| Compound | Symmetry | System | Functional | Remark | Result |
|---|---|---|---|---|---|
| W2V3C5 | I-4m2 | - | r2SCAN | - | E_f 0.14 eV atom⁻¹ |
| monoclinic ordered NbAs₀.₂₅P₀.₇₅ | C2 | (001) biaxial strain, ε = +2.4% | vdW-DF-cx | - | electronic DOS in a window of about ±0.2 eV centered on the Fermi energy 0.158 states/eV per atom |
| TaNb3As2Sb2 | Cm | - | PET-OMat-S (machine-learned potential) | - | bulk modulus 145 GPa |
| CuPt-ordered InP₀.₅As₀.₅ | - | +0.5% strain applied along the [0001] axis | PET-OMAD-S (machine-learned potential) | without LO-TO splitting | top zone-centre optical mode 303 cm^-1 |